Relaxed structures from a DFT study of CF2 adsorbed on hydroxylated monoclinic ZrO2(-111), with 2.3 terminal OH, 2.3 bridging OH and 2.3 H2O per nm²

They can include metastable forms and reference structures, such as a clean host or a free molecule. Learned potentials proposed many of the starting structures, and made any amorphous part.

A slab (CF2H24O84Zr36), relaxed in r2SCAN+rVV10 with the first 54 atoms held:
147
Lattice="11.9703 0 0 -4.9808 11.1149 0 0 0 28" pbc="T T F"
H 5.86 0.413 5.001
H 0.212 4.119 5
H 6.529 7.819 5
H 2.756 1.686 5.136
H 9.077 5.382 5.142
H 3.428 9.094 5.138
O 3.111 2.58 5.241
H 2.304 3.185 5.204
O -2.541 6.278 5.242
H 8.622 6.88 5.203
O 3.781 9.988 5.242
H 2.974 10.592 5.203
O 6.649 0.411 5.551
O 0.999 4.117 5.552
O 7.317 7.815 5.551
H 7.423 2.475 5.791
H 1.771 6.178 5.792
H -3.879 9.885 5.791
O 7.936 3.178 6.227
O 2.284 6.881 6.227
O -3.366 10.587 6.227
O 10.723 0.509 6.805
O 5.073 4.215 6.805
O -0.578 7.92 6.805
O 4.259 0.51 6.94
O -1.391 4.214 6.941
O 4.928 7.92 6.941
Zr 3.949 6.026 7.35
Zr -1.702 9.731 7.35
Zr 9.599 2.321 7.351
Zr 3.822 2.596 7.441
Zr -1.828 6.301 7.441
Zr 4.492 10.006 7.441
O 8.315 0.715 7.514
O 2.665 4.42 7.515
O -2.986 8.125 7.513
Zr 6.312 0.16 7.612
O 1.773 2 7.566
Zr 0.662 3.865 7.612
O 8.094 5.705 7.568
Zr 6.982 7.569 7.612
O 2.442 9.41 7.565
Zr 0.514 0.441 7.912
Zr 6.833 4.146 7.912
Zr 1.183 7.851 7.912
O 5.869 2.146 8.228
O 0.219 5.851 8.228
O 6.539 9.556 8.228
O -0.573 2.288 8.497
O 5.747 5.994 8.497
O 0.096 9.698 8.497
O 8.567 3.174 8.825
O 2.917 6.88 8.825
O -2.733 10.584 8.825
O 3.77 2.896 9.491
O -1.88 6.592 9.492
O 4.441 10.293 9.499
O 6.672 0.197 9.88
O 1.024 3.901 9.876
O 7.343 7.616 9.887
O 0.22 0.326 10.048
O 0.887 7.743 10.046
O 6.541 4.043 10.051
Zr 5.517 2.048 10.401
Zr -0.129 5.742 10.396
Zr 6.179 9.45 10.398
O 4.245 0.458 10.65
Zr -0.258 2.342 10.66
O -1.396 4.159 10.665
Zr 6.067 6.05 10.688
O 4.92 7.868 10.681
Zr 0.408 9.751 10.657
O 9.735 1.728 10.834
Zr 8.588 3.558 10.848
Zr 2.938 7.262 10.85
O -1.578 9.145 10.838
Zr -2.708 10.975 10.836
O 4.09 5.444 10.856
Zr 8.464 0.151 11.077
Zr 2.821 3.852 11.078
Zr -2.827 7.542 11.075
O 1.78 1.857 11.442
O 8.125 5.558 11.449
O 2.451 9.27 11.443
O 7.309 2.001 11.603
O 1.662 5.703 11.603
O -4.001 9.409 11.642
O 4.562 2.999 11.979
O -1.077 6.708 11.975
O 5.256 10.407 12.005
O -0.269 2.661 12.693
O 6.121 6.408 12.71
O 0.397 10.096 12.684
O 8.9 3.613 13.006
O 3.232 7.329 13.019
O -2.412 11.022 12.986
O 8.105 0.051 13.211
O 2.437 3.728 13.225
O -3.176 7.45 13.239
Zr 1.491 1.755 13.598
Zr 7.808 5.446 13.611
Zr 2.153 9.169 13.585
Zr -3.641 9.44 13.792
O 5.655 1.453 13.927
Zr 7.66 2.018 13.864
O 6.563 3.874 13.949
O 0.013 5.168 13.929
Zr 2.02 5.723 13.853
O 0.9 7.601 13.937
Zr 4.504 3.301 14.033
Zr -1.131 6.989 14.019
Zr 5.176 10.736 14.036
O 0.254 0.178 14.062
O 6.377 8.889 14.087
Zr -1.275 3.576 14.166
Zr 5.016 7.305 14.191
Zr -0.611 10.999 14.157
O 9.714 1.675 14.531
O 4.064 5.34 14.457
O -1.616 9.096 14.56
O 3.249 1.673 14.679
O -2.367 5.385 14.684
O 3.919 9.152 14.668
O 0.416 2.764 15.261
O 1.051 10.148 15.268
O 6.851 6.367 15.358
H 0.928 3.477 15.685
H 1.567 10.867 15.683
O 7.317 1.644 15.903
O 1.69 5.47 15.913
O -3.673 9.259 16.09
O 5.141 3.158 16.231
C 5.894 6.751 16.186
O -0.421 7.028 16.237
H 5.963 2.59 16.275
H 0.367 6.4 16.274
H -0.019 7.906 16.307
H -2.767 8.971 16.277
O 5.584 10.637 16.349
H 8.106 1.624 16.454
H 2.474 5.484 16.471
H 7.672 8.609 16.485
H 6.46 11.003 16.529
H 5.395 4.034 16.565
H 5.601 9.72 16.664
F 5.606 5.749 17.116
F 6.453 7.779 17.114

A slab (CF2H24O84Zr36), relaxed in r2SCAN+rVV10 with the first 54 atoms held:
147
Lattice="11.9703 0 0 -4.9808 11.1149 0 0 0 28" pbc="T T F"
H 5.86 0.413 5.001
H 0.212 4.119 5
H 6.529 7.819 5
H 2.756 1.686 5.136
H 9.077 5.382 5.142
H 3.428 9.094 5.138
O 3.111 2.58 5.241
H 2.304 3.185 5.204
O -2.541 6.278 5.242
H 8.622 6.88 5.203
O 3.781 9.988 5.242
H 2.974 10.592 5.203
O 6.649 0.411 5.551
O 0.999 4.117 5.552
O 7.317 7.815 5.551
H 7.423 2.475 5.791
H 1.771 6.178 5.792
H -3.879 9.885 5.791
O 7.936 3.178 6.227
O 2.284 6.881 6.227
O -3.366 10.587 6.227
O 10.723 0.509 6.805
O 5.073 4.215 6.805
O -0.578 7.92 6.805
O 4.259 0.51 6.94
O -1.391 4.214 6.941
O 4.928 7.92 6.941
Zr 3.949 6.026 7.35
Zr -1.702 9.731 7.35
Zr 9.599 2.321 7.351
Zr 3.822 2.596 7.441
Zr -1.828 6.301 7.441
Zr 4.492 10.006 7.441
O 8.315 0.715 7.514
O 2.665 4.42 7.515
O -2.986 8.125 7.513
Zr 6.312 0.16 7.612
O 1.773 2 7.566
Zr 0.662 3.865 7.612
O 8.094 5.705 7.568
Zr 6.982 7.569 7.612
O 2.442 9.41 7.565
Zr 0.514 0.441 7.912
Zr 6.833 4.146 7.912
Zr 1.183 7.851 7.912
O 5.869 2.146 8.228
O 0.219 5.851 8.228
O 6.539 9.556 8.228
O -0.573 2.288 8.497
O 5.747 5.994 8.497
O 0.096 9.698 8.497
O 8.567 3.174 8.825
O 2.917 6.88 8.825
O -2.733 10.584 8.825
O 3.776 2.909 9.497
O -1.862 6.623 9.477
O 4.428 10.298 9.492
O 6.665 0.198 9.874
O 1.035 3.926 9.893
O 7.342 7.607 9.864
O 0.225 0.34 10.044
O 6.536 4.03 10.047
O 0.885 7.742 10.05
Zr 5.508 2.042 10.398
Zr -0.122 5.753 10.405
Zr 6.177 9.458 10.391
Zr -0.257 2.352 10.647
O -1.404 4.157 10.601
O 4.24 0.453 10.658
Zr 6.072 6.043 10.653
O 4.932 7.866 10.655
Zr 0.411 9.751 10.665
O 9.738 1.728 10.846
Zr 8.596 3.544 10.834
Zr -2.717 10.971 10.848
O 4.101 5.46 10.87
Zr 2.947 7.287 10.865
O -1.565 9.142 10.88
Zr -2.845 7.551 11.047
Zr 8.454 0.136 11.084
Zr 2.824 3.883 11.1
O 1.796 1.872 11.437
O 8.124 5.554 11.406
O 2.43 9.28 11.454
O 7.308 1.979 11.619
O 1.697 5.743 11.643
O -4.012 9.406 11.607
O 4.565 2.993 11.99
O -1.181 6.614 11.96
O 5.243 10.437 11.969
O -0.236 2.758 12.661
O 6.126 6.357 12.696
O 0.442 10.162 12.705
O 8.927 3.609 12.983
O -2.412 11.026 13.003
O 3.385 7.498 13.063
O 2.47 3.783 13.243
O -3.231 7.454 13.226
O 8.131 0 13.256
O 0.779 7.631 13.519
Zr 1.514 1.81 13.567
Zr 7.864 5.416 13.554
Zr 2.067 9.141 13.638
O 0.237 0.224 13.816
Zr -3.677 9.43 13.838
Zr 7.66 2.014 13.863
O 6.58 3.868 13.922
O 5.659 1.453 13.974
Zr 4.515 3.289 14.031
O 0.034 5.215 13.954
Zr 2 5.813 13.962
Zr -1.171 7.035 13.975
O 6.186 8.926 14.033
Zr 5.249 10.844 13.991
Zr -1.248 3.614 14.15
Zr 5.103 7.12 14.223
Zr -0.644 11.006 14.161
O 9.727 1.719 14.519
O 4.097 5.334 14.538
O -1.619 9.081 14.495
O 3.252 1.694 14.691
O -2.366 5.395 14.684
O 0.389 2.715 15.239
O 6.819 6.339 15.277
O 3.784 9.629 15.256
O 0.96 10.087 15.301
F 2.389 7.491 15.352
H 0.918 3.457 15.646
H 7.307 7.016 15.77
H 1.513 10.741 15.764
O 7.341 1.735 15.918
O 1.612 5.009 15.894
C 4.236 8.644 15.926
O -3.945 9.299 15.902
O -0.29 7.009 16.124
H 11.385 0.736 16.244
O 5.229 3.281 16.241
H 0.361 6.262 16.222
H 0.24 7.811 16.249
O 6.025 10.96 16.207
H 6.033 2.674 16.277
H 6.809 10.333 16.265
H 5.585 4.169 16.376
H -3.132 9.275 16.414
H 8.128 1.702 16.47
H 2.371 5.078 16.483
F 3.981 8.777 17.216

A slab (CF2H24O84Zr36), relaxed in r2SCAN+rVV10 with the first 54 atoms held:
147
Lattice="11.9703 0 0 -4.9808 11.1149 0 0 0 28" pbc="T T F"
H 5.86 0.413 5.001
H 0.212 4.119 5
H 6.529 7.819 5
H 2.756 1.686 5.136
H 9.077 5.382 5.142
H 3.428 9.094 5.138
O 3.111 2.58 5.241
H 2.304 3.185 5.204
O -2.541 6.278 5.242
H 8.622 6.88 5.203
O 3.781 9.988 5.242
H 2.974 10.592 5.203
O 6.649 0.411 5.551
O 0.999 4.117 5.552
O 7.317 7.815 5.551
H 7.423 2.475 5.791
H 1.771 6.178 5.792
H -3.879 9.885 5.791
O 7.936 3.178 6.227
O 2.284 6.881 6.227
O -3.366 10.587 6.227
O 10.723 0.509 6.805
O 5.073 4.215 6.805
O -0.578 7.92 6.805
O 4.259 0.51 6.94
O -1.391 4.214 6.941
O 4.928 7.92 6.941
Zr 3.949 6.026 7.35
Zr -1.702 9.731 7.35
Zr 9.599 2.321 7.351
Zr 3.822 2.596 7.441
Zr -1.828 6.301 7.441
Zr 4.492 10.006 7.441
O 8.315 0.715 7.514
O 2.665 4.42 7.515
O -2.986 8.125 7.513
Zr 6.312 0.16 7.612
O 1.773 2 7.566
Zr 0.662 3.865 7.612
O 8.094 5.705 7.568
Zr 6.982 7.569 7.612
O 2.442 9.41 7.565
Zr 0.514 0.441 7.912
Zr 6.833 4.146 7.912
Zr 1.183 7.851 7.912
O 5.869 2.146 8.228
O 0.219 5.851 8.228
O 6.539 9.556 8.228
O -0.573 2.288 8.497
O 5.747 5.994 8.497
O 0.096 9.698 8.497
O 8.567 3.174 8.825
O 2.917 6.88 8.825
O -2.733 10.584 8.825
O 3.78 2.91 9.486
O -1.86 6.62 9.489
O 4.427 10.295 9.502
O 6.673 0.198 9.874
O 1.032 3.931 9.888
O 7.339 7.606 9.88
O 0.218 0.332 10.044
O 0.888 7.746 10.042
O 6.538 4.025 10.058
Zr 5.522 2.032 10.392
Zr -0.131 5.76 10.404
Zr 6.174 9.466 10.418
O 4.233 0.458 10.637
Zr -0.259 2.353 10.647
O -1.403 4.159 10.605
Zr 0.406 9.759 10.637
Zr 6.079 6.048 10.687
O 4.929 7.863 10.69
O 9.747 1.725 10.845
Zr 8.597 3.538 10.835
Zr 2.959 7.286 10.85
O -1.572 9.138 10.848
Zr -2.725 10.956 10.836
O 4.095 5.462 10.872
Zr 8.489 0.12 11.112
Zr 2.826 3.874 11.067
Zr -2.84 7.551 11.069
O 1.792 1.864 11.403
O 8.138 5.555 11.396
O 2.434 9.274 11.442
O 7.325 1.955 11.631
O 1.695 5.762 11.629
O -4.014 9.393 11.615
O 4.554 2.987 11.959
O -1.122 6.639 11.999
O 5.24 10.418 12.006
O -0.232 2.773 12.668
O 6.13 6.344 12.727
O 0.387 10.14 12.665
O 8.946 3.614 12.971
O -2.439 11.019 12.983
O 2.423 3.741 13.205
O -3.227 7.452 13.231
O 3.342 7.509 13.193
O 3.179 11.08 13.326
Zr 1.517 1.784 13.517
Zr 7.872 5.412 13.54
Zr 2.021 9.189 13.579
O 0.22 0.219 13.735
O 0.846 7.607 13.752
O 5.651 1.436 13.906
Zr 7.655 2.016 13.866
O 6.593 3.835 13.902
Zr 2.052 5.764 13.874
Zr -3.684 9.425 13.859
Zr 4.523 3.276 13.992
Zr -1.151 7.028 14.038
O 0.084 5.183 14.095
Zr 5.268 10.89 14.116
Zr -0.676 11.027 14.135
Zr -1.254 3.626 14.157
O 6.121 8.957 14.184
Zr 5.117 7.134 14.327
O 4.089 5.265 14.37
O 9.709 1.77 14.544
O -1.623 9.074 14.454
O 3.234 1.694 14.669
O -2.354 5.39 14.683
O 6.896 6.282 15.223
O 0.386 2.635 15.264
O 0.865 10.195 15.302
C 3.185 9.281 15.681
H 1.372 10.92 15.721
H 0.924 3.216 15.817
O 7.279 1.667 15.902
O 1.885 5.953 15.912
O -3.812 9.572 15.903
O 4.06 10.113 15.877
H 7.271 6.709 15.998
H -0.285 1.063 16.076
O 11.232 0.21 16.206
O 5.178 3.244 16.212
H 0.53 6.686 16.219
O -0.359 7.188 16.181
F 4.57 7.22 16.223
H 5.993 2.658 16.268
H -0.113 8.115 16.309
H 6.978 10.655 16.316
H 5.473 4.136 16.433
H 2.673 6.229 16.401
H -3.004 9.444 16.405
H 8.048 1.575 16.475
F 2.615 8.829 16.823

A slab (CF2H24O84Zr36), relaxed in r2SCAN+rVV10 with the first 54 atoms held:
147
Lattice="11.9703 0 0 -4.9808 11.1149 0 0 0 28" pbc="T T F"
H 5.86 0.413 5.001
H 0.212 4.119 5
H 6.529 7.819 5
H 2.756 1.686 5.136
H 9.077 5.382 5.142
H 3.428 9.094 5.138
O 3.111 2.58 5.241
H 2.304 3.185 5.204
O -2.541 6.278 5.242
H 8.622 6.88 5.203
O 3.781 9.988 5.242
H 2.974 10.592 5.203
O 6.649 0.411 5.551
O 0.999 4.117 5.552
O 7.317 7.815 5.551
H 7.423 2.475 5.791
H 1.771 6.178 5.792
H -3.879 9.885 5.791
O 7.936 3.178 6.227
O 2.284 6.881 6.227
O -3.366 10.587 6.227
O 10.723 0.509 6.805
O 5.073 4.215 6.805
O -0.578 7.92 6.805
O 4.259 0.51 6.94
O -1.391 4.214 6.941
O 4.928 7.92 6.941
Zr 3.949 6.026 7.35
Zr -1.702 9.731 7.35
Zr 9.599 2.321 7.351
Zr 3.822 2.596 7.441
Zr -1.828 6.301 7.441
Zr 4.492 10.006 7.441
O 8.315 0.715 7.514
O 2.665 4.42 7.515
O -2.986 8.125 7.513
Zr 6.312 0.16 7.612
O 1.773 2 7.566
Zr 0.662 3.865 7.612
O 8.094 5.705 7.568
Zr 6.982 7.569 7.612
O 2.442 9.41 7.565
Zr 0.514 0.441 7.912
Zr 6.833 4.146 7.912
Zr 1.183 7.851 7.912
O 5.869 2.146 8.228
O 0.219 5.851 8.228
O 6.539 9.556 8.228
O -0.573 2.288 8.497
O 5.747 5.994 8.497
O 0.096 9.698 8.497
O 8.567 3.174 8.825
O 2.917 6.88 8.825
O -2.733 10.584 8.825
O 3.779 2.912 9.489
O -1.863 6.63 9.491
O 4.449 10.322 9.491
O 6.681 0.204 9.87
O 1.032 3.913 9.877
O 7.346 7.617 9.884
O 0.218 0.336 10.047
O 6.536 4.042 10.055
O 0.891 7.747 10.052
Zr 5.527 2.041 10.388
Zr -0.134 5.75 10.395
Zr 6.189 9.456 10.399
O 4.243 0.456 10.607
O -1.406 4.159 10.598
O 4.912 7.867 10.624
Zr -0.258 2.352 10.657
Zr 6.058 6.064 10.697
Zr 0.415 9.763 10.657
Zr 8.588 3.561 10.838
Zr 2.946 7.273 10.844
Zr -2.711 10.971 10.842
O 9.751 1.736 10.871
O 4.088 5.44 10.876
O -1.547 9.143 10.885
Zr 8.472 0.154 11.077
Zr 2.815 3.852 11.07
Zr -2.833 7.564 11.075
O 1.783 1.861 11.428
O 8.124 5.576 11.411
O 2.461 9.284 11.431
O 7.314 2 11.601
O 1.663 5.713 11.622
O -3.986 9.416 11.61
O 4.537 2.938 11.984
O -1.112 6.622 11.999
O 5.218 10.365 11.992
O -0.205 2.811 12.682
O 6.11 6.469 12.714
O 0.465 10.231 12.675
O 8.958 3.637 12.983
O 3.302 7.364 13.013
O -2.36 11.057 12.999
O 8.121 0.08 13.24
O 2.442 3.75 13.229
O -3.173 7.479 13.241
Zr 7.852 5.475 13.532
Zr 1.521 1.765 13.566
Zr 2.183 9.188 13.561
O 6.57 3.9 13.747
O 0.886 7.633 13.711
O 0.232 0.208 13.78
Zr 2.052 5.769 13.818
Zr 7.697 2.061 13.868
Zr -3.618 9.464 13.871
Zr 4.534 3.321 13.99
Zr -1.112 7.038 14.024
Zr 5.196 10.742 14.029
O 5.71 1.488 14.099
O 6.366 8.885 14.108
Zr -1.253 3.608 14.169
O 0.097 5.196 14.183
Zr -0.59 11.021 14.161
Zr 5.027 7.329 14.271
O 4.086 5.331 14.4
O 9.746 1.707 14.516
O -1.554 9.107 14.497
O 3.269 1.723 14.708
O -2.365 5.414 14.679
O 3.921 9.169 14.675
O 0.362 2.601 15.295
O 6.756 6.242 15.267
O 1.023 10.035 15.291
H 6.022 4.54 15.811
F 2.014 6.249 15.815
H 1.565 10.625 15.832
H 0.902 3.159 15.865
H 7.265 6.768 15.895
O -3.822 9.573 15.942
O 7.462 2.18 15.952
H 11.233 0.731 16.212
O 5.476 3.802 16.167
H 0.542 6.849 16.218
O -0.329 7.317 16.189
H -0.085 8.258 16.168
O 5.949 10.925 16.2
H 6.195 3.1 16.322
H 6.796 10.379 16.269
H 8.259 2.125 16.484
H -3.029 9.549 16.482
C 4.376 7.033 16.672
H 4.685 5.184 16.911
O 4.392 5.994 17.407
F 3.945 8.035 17.403

A slab (CF2H24O84Zr36), relaxed in r2SCAN+rVV10 with the first 54 atoms held:
147
Lattice="11.9703 0 0 -4.9808 11.1149 0 0 0 28" pbc="T T F"
H 5.86 0.413 5.001
H 0.212 4.119 5
H 6.529 7.819 5
H 2.756 1.686 5.136
H 9.077 5.382 5.142
H 3.428 9.094 5.138
O 3.111 2.58 5.241
H 2.304 3.185 5.204
O -2.541 6.278 5.242
H 8.622 6.88 5.203
O 3.781 9.988 5.242
H 2.974 10.592 5.203
O 6.649 0.411 5.551
O 0.999 4.117 5.552
O 7.317 7.815 5.551
H 7.423 2.475 5.791
H 1.771 6.178 5.792
H -3.879 9.885 5.791
O 7.936 3.178 6.227
O 2.284 6.881 6.227
O -3.366 10.587 6.227
O 10.723 0.509 6.805
O 5.073 4.215 6.805
O -0.578 7.92 6.805
O 4.259 0.51 6.94
O -1.391 4.214 6.941
O 4.928 7.92 6.941
Zr 3.949 6.026 7.35
Zr -1.702 9.731 7.35
Zr 9.599 2.321 7.351
Zr 3.822 2.596 7.441
Zr -1.828 6.301 7.441
Zr 4.492 10.006 7.441
O 8.315 0.715 7.514
O 2.665 4.42 7.515
O -2.986 8.125 7.513
Zr 6.312 0.16 7.612
O 1.773 2 7.566
Zr 0.662 3.865 7.612
O 8.094 5.705 7.568
Zr 6.982 7.569 7.612
O 2.442 9.41 7.565
Zr 0.514 0.441 7.912
Zr 6.833 4.146 7.912
Zr 1.183 7.851 7.912
O 5.869 2.146 8.228
O 0.219 5.851 8.228
O 6.539 9.556 8.228
O -0.573 2.288 8.497
O 5.747 5.994 8.497
O 0.096 9.698 8.497
O 8.567 3.174 8.825
O 2.917 6.88 8.825
O -2.733 10.584 8.825
O 3.773 2.88 9.493
O -1.878 6.59 9.496
O 4.437 10.32 9.496
O 6.679 0.201 9.885
O 1.022 3.909 9.886
O 7.343 7.608 9.883
O 6.536 4.033 10.048
O 0.221 0.343 10.05
O 0.894 7.74 10.05
Zr 5.532 2.028 10.398
Zr -0.143 5.749 10.393
Zr 6.17 9.475 10.428
O 4.911 7.863 10.632
O 4.252 0.455 10.665
Zr -0.261 2.351 10.689
O -1.402 4.167 10.674
Zr 6.061 6.051 10.653
Zr 0.42 9.761 10.658
Zr 8.582 3.559 10.844
O 4.073 5.433 10.833
Zr 2.948 7.274 10.831
O -1.561 9.137 10.827
Zr -2.713 10.951 10.84
O 9.744 1.752 10.866
Zr 8.502 0.136 11.119
Zr 2.831 3.836 11.062
Zr -2.843 7.568 11.073
O 1.788 1.848 11.444
O 8.096 5.569 11.437
O 2.456 9.273 11.448
O 7.32 1.997 11.624
O 1.65 5.694 11.637
O -3.988 9.413 11.606
O 4.567 2.987 11.982
O -1.063 6.703 12
O 5.226 10.402 11.993
O -0.211 2.735 12.742
O 6.041 6.397 12.679
O 0.413 10.09 12.692
O 8.901 3.656 13.008
O 3.251 7.304 12.959
O -2.388 11.016 12.996
O 2.469 3.733 13.234
O -3.192 7.462 13.203
O 8.097 0.028 13.296
Zr 1.525 1.71 13.56
Zr 7.788 5.488 13.581
Zr 2.179 9.156 13.59
Zr 2.012 5.732 13.758
Zr 7.668 2.029 13.867
O 6.546 3.903 13.912
O 6.312 8.871 13.936
Zr -3.667 9.42 13.899
O 0.273 0.184 13.995
O 5.66 1.467 13.968
Zr 4.517 3.288 14.021
Zr -1.147 7.029 14.024
O 0.94 7.569 14.017
O 0.038 5.179 14.082
Zr -1.345 3.619 14.18
Zr 5.032 7.297 14.169
Zr 5.18 10.724 14.209
Zr -0.604 10.979 14.161
O 9.719 1.725 14.474
O -1.566 9.084 14.529
O 3.991 5.399 14.577
O 3.264 1.68 14.693
O -2.403 5.452 14.669
O 3.884 9.014 14.698
O 6.699 6.444 15.256
O 1.049 10.114 15.287
O 0.529 2.727 15.358
H 7.223 7.182 15.655
H 1.572 10.8 15.734
O 7.348 1.822 15.926
O -3.929 8.838 15.872
H 1.33 4.306 15.995
O 1.774 5.18 16.05
O 5.227 3.352 16.232
O 5.596 10.704 16.168
H 6.027 2.735 16.278
H 5.61 4.238 16.307
O -0.543 7.195 16.309
H -0.066 8.04 16.292
H 2.669 5.013 16.378
H -3.117 8.761 16.383
H -0.569 1.403 16.53
H 8.133 1.811 16.484
C -0.104 2.393 16.452
F -1.267 3.364 16.493
H 0.124 6.527 16.529
H 6.247 10.067 16.491
F 0.586 2.718 17.566

A slab (CF2H24O84Zr36), relaxed in r2SCAN+rVV10 with the first 54 atoms held:
147
Lattice="11.9703 0 0 -4.9808 11.1149 0 0 0 28" pbc="T T F"
H 5.86 0.413 5.001
H 0.212 4.119 5
H 6.529 7.819 5
H 2.756 1.686 5.136
H 9.077 5.382 5.142
H 3.428 9.094 5.138
O 3.111 2.58 5.241
H 2.304 3.185 5.204
O -2.541 6.278 5.242
H 8.622 6.88 5.203
O 3.781 9.988 5.242
H 2.974 10.592 5.203
O 6.649 0.411 5.551
O 0.999 4.117 5.552
O 7.317 7.815 5.551
H 7.423 2.475 5.791
H 1.771 6.178 5.792
H -3.879 9.885 5.791
O 7.936 3.178 6.227
O 2.284 6.881 6.227
O -3.366 10.587 6.227
O 10.723 0.509 6.805
O 5.073 4.215 6.805
O -0.578 7.92 6.805
O 4.259 0.51 6.94
O -1.391 4.214 6.941
O 4.928 7.92 6.941
Zr 3.949 6.026 7.35
Zr -1.702 9.731 7.35
Zr 9.599 2.321 7.351
Zr 3.822 2.596 7.441
Zr -1.828 6.301 7.441
Zr 4.492 10.006 7.441
O 8.315 0.715 7.514
O 2.665 4.42 7.515
O -2.986 8.125 7.513
Zr 6.312 0.16 7.612
O 1.773 2 7.566
Zr 0.662 3.865 7.612
O 8.094 5.705 7.568
Zr 6.982 7.569 7.612
O 2.442 9.41 7.565
Zr 0.514 0.441 7.912
Zr 6.833 4.146 7.912
Zr 1.183 7.851 7.912
O 5.869 2.146 8.228
O 0.219 5.851 8.228
O 6.539 9.556 8.228
O -0.573 2.288 8.497
O 5.747 5.994 8.497
O 0.096 9.698 8.497
O 8.567 3.174 8.825
O 2.917 6.88 8.825
O -2.733 10.584 8.825
O 3.774 2.904 9.486
O -1.866 6.621 9.498
O 4.447 10.32 9.487
O 6.678 0.202 9.87
O 1.03 3.919 9.88
O 7.348 7.611 9.886
O 0.216 0.335 10.045
O 6.537 4.048 10.052
O 0.892 7.741 10.054
Zr 5.524 2.041 10.389
Zr -0.136 5.751 10.396
Zr 6.191 9.457 10.398
O 4.244 0.454 10.621
O -1.408 4.162 10.601
O 4.914 7.868 10.624
Zr -0.259 2.353 10.655
Zr 6.058 6.063 10.697
Zr 0.415 9.759 10.657
Zr 8.586 3.57 10.842
Zr 2.951 7.276 10.843
Zr -2.712 10.964 10.841
O 9.751 1.742 10.873
O 4.083 5.443 10.866
O -1.551 9.135 10.874
Zr 8.473 0.158 11.068
Zr 2.821 3.847 11.067
Zr -2.835 7.558 11.086
O 1.78 1.856 11.424
O 8.108 5.578 11.437
O 2.463 9.281 11.43
O 7.313 2.01 11.593
O 1.666 5.713 11.639
O -3.987 9.409 11.606
O 4.545 2.961 11.971
O -1.097 6.622 12.017
O 5.221 10.375 11.979
O -0.206 2.825 12.68
O 6.084 6.465 12.725
O 0.45 10.182 12.674
O 8.944 3.643 12.99
O 3.304 7.361 13.016
O -2.367 11.041 12.993
O 8.12 0.085 13.219
O 2.433 3.735 13.222
O -3.174 7.475 13.247
Zr 1.516 1.755 13.561
Zr 7.829 5.478 13.571
Zr 2.184 9.19 13.565
O 0.228 0.206 13.772
O 6.569 3.897 13.825
Zr 2.058 5.754 13.793
O 0.906 7.615 13.777
Zr 7.685 2.056 13.857
Zr -3.622 9.457 13.869
O 5.689 1.472 14.006
Zr 4.523 3.304 13.999
Zr -1.107 7.036 14.043
Zr 5.191 10.75 14.017
O 6.357 8.889 14.077
Zr -1.257 3.604 14.171
O 0.124 5.196 14.249
Zr -0.593 11.014 14.154
Zr 5.035 7.33 14.277
O 4.065 5.316 14.393
O 9.739 1.723 14.516
O -1.555 9.096 14.506
O 3.929 9.191 14.649
O 3.258 1.702 14.698
O -2.36 5.413 14.681
O 0.353 2.581 15.292
O 6.736 6.317 15.278
O 1.039 10.081 15.281
H 1.571 10.725 15.774
O 7.386 1.925 15.928
H 0.891 3.14 15.863
H 7.222 6.882 15.891
O -3.845 9.541 15.937
O 2.1 6.253 15.976
H 11.246 0.732 16.194
O 5.292 3.479 16.193
H 5.697 4.361 16.169
O -0.38 7.348 16.235
H -0.155 8.292 16.205
O 5.942 10.932 16.185
H 6.08 2.853 16.261
H 0.491 6.903 16.335
H 6.775 10.369 16.264
F 4.232 7.143 16.375
H 8.175 1.909 16.477
H -3.06 9.513 16.488
C 3.045 6.191 16.824
H 3.612 5.27 16.96
F 2.744 6.742 18.015
